DFT results

At the DFT-r2SCAN level, HfNb$_{15}$ (space group Pm$\bar{3}$m) shows a density of states at the Fermi level of 1.46 per eV per atom.
According to DFT-r2SCAN, MgRhAl$_{2}$ (space group Cmcm) has a density of states at the Fermi level of 0.38 per eV per atom.
At the r2SCAN+rVV10 level, Cs3Tl2Te4 (space group C2/c) shows a density of states at the Fermi level of 0.32 per eV per atom.
According to DFT-r2SCAN, La$_{5}$Ru$_{3}$ (space group P$\bar{1}$) has a density of states at the Fermi level of 0.75 per eV per atom.
According to DFT-r2SCAN, Au$_{2}$SbP$_{2}$ (space group C2/m) has a density of states at the Fermi level of 0.019 per eV per atom.
At the DFT-r2SCAN level, LuPdIn (space group P$\bar{6}$2m) shows a density of states at the Fermi level of 0.70 per eV per atom.
At the DFT-r2SCAN level, LiSrPdP2 (space group I-4m2) shows a density of states at the Fermi level of 0.23 per eV per atom.
According to DFT-r2SCAN, VNi$_{3}$Zn$_{2}$ (space group P4/mmm) has a density of states at the Fermi level of 0.58 per eV per atom.
At the DFT-r2SCAN level, TbSnGe (space group Cmcm) shows a density of states at the Fermi level of 0.40 per eV per atom.
At the DFT-r2SCAN level, Mg5AgGa4 (space group P4/mmm) shows a density of states at the Fermi level of 0.31 per eV per atom.
At the DFT-r2SCAN level, Nb$_{13}$Au$_{3}$ (space group Amm2) shows a density of states at the Fermi level of 0.74 per eV per atom.
According to DFT-r2SCAN, La$_{5}$Ru$_{3}$Zn$_{2}$ (space group I2$_{1}$3) has a density of states at the Fermi level of 0.45 per eV per atom.
At the DFT-r2SCAN level, HfTiRh4Zn2 (space group P4/mmm) shows a density of states at the Fermi level of 0.14 per eV per atom.
According to DFT-r2SCAN, NdPtAl (space group Pnma) has a density of states at the Fermi level of 0.59 per eV per atom.
At the DFT-r2SCAN level, Y$_{3}$Rh$_{2}$Cu (space group P$\bar{3}$m1) shows a density of states at the Fermi level of 0.47 per eV per atom.
At the r2SCAN+rVV10 level, La4BiTe3 (space group I4/mmm) shows a density of states at the Fermi level of 0.57 per eV per atom.
At the DFT-r2SCAN level, Ca$_{3}$AuZn$_{3}$ (space group C2/m) shows a density of states at the Fermi level of 0.65 per eV per atom.
According to DFT-r2SCAN, Mg9Ag11In4 (space group Cmmm) has a density of states at the Fermi level of 0.24 per eV per atom.
At the DFT-r2SCAN level, BaLaCu$_{2}$Si$_{2}$ (space group P$\bar{3}$m1) shows a density of states at the Fermi level of 0.34 per eV per atom.
At the DFT-r2SCAN level, WPd$_{2}$Ag (space group P4/mmm) shows a density of states at the Fermi level of 0.47 per eV per atom.
According to r2SCAN+rVV10, Ba$_{3}$Au$_{4}$Sb$_{4}$ (space group Immm) has a density of states at the Fermi level of 0.30 per eV per atom.
According to DFT-r2SCAN, Zr$_{4}$RhIr$_{2}$ (space group R$\bar{3}$m) has a density of states at the Fermi level of 0.71 per eV per atom.
According to DFT-r2SCAN, LiRh$_{3}$Si$_{2}$ (space group P$\bar{3}$m1) has a density of states at the Fermi level of 0.25 per eV per atom.
At the r2SCAN+rVV10 level, Sr$_{2}$InN (space group Cmcm) shows a density of states at the Fermi level of 0.37 per eV per atom.